Calculated properties

At the GGA-PBEsol level, CuGaSTe (space group #9) shows a lowest optical phonon at the zone centre (negative if imaginary) of 67.49 cm⁻¹.
At the MACE-MPA-0 (machine-learned potential) level, Mg6SSe4Te (space group #156) shows a lowest optical phonon at the zone centre (negative if imaginary) of 28.78 cm⁻¹.